Formula	Symmetry	Method	Field gradient Vzz (Mn) [×10²¹ V/m²]	Field gradient's asymmetry (Mn)	Quadrupole coupling size (Mn) [MHz]	Highest NQR line (Mn) [MHz]	Field gradient Vzz (Se) [×10²¹ V/m²]	Field gradient's asymmetry (Se)
MnSb4SeS6	C2/m	r2SCAN+rVV10	-6.17	0.04	49.3	14.8	-31.5	0.15